Simulation summary

Al42.86N14.29O42.86 glass, C_Al defect, averaged over sites by DFT-HSE06 (remark: this method missed its lab check in oxides; a learned potential made the glass) -> vertical defect level above Ev, charge state 0 to +1 1.07 eV, vertical charge transition level below the CBM, charge 0 to +1 3.62 eV, vertical defect level above Ev, charge state 0 to -1 4.50 eV, vertical charge transition level below the CBM, charge 0 to -1 0.03 eV
amorphous HfAl2O5, interstitial Ca, mean over sites by DFT-HSE06 (remark: this method missed its lab check; a learned potential made the glass; only 2 of 6 sites gave a value) -> vertical defect level above Ev, charge state 0 to +1 2.92 eV, vertical charge transition level below the CBM, charge 0 to +1 3.02 eV
O66.67Ti33.33 glass, Au_i defect, averaged over sites by DFT-HSE06 (remark: this method missed its lab check; a learned potential made the glass) -> vertical defect level above Ev, charge state +3 to +2 3.50 eV, vertical charge transition level below the CBM, charge +3 to +2 0.74 eV, vertical defect level above Ev, charge state +2 to +3 0.65 eV, vertical charge transition level below the CBM, charge +2 to +3 3.59 eV, vertical defect level above Ev, charge state +2 to +1 3.18 eV, vertical charge transition level below the CBM, charge +2 to +1 1.06 eV
O60Sc40 glass, C_i defect, averaged over sites by DFT-HSE06 (remark: this method missed its lab check; a learned potential made the glass; often inside a band) -> vertical defect level above Ev, charge state +2 to +3 -0.24 eV, vertical charge transition level below the CBM, charge +2 to +3 5.72 eV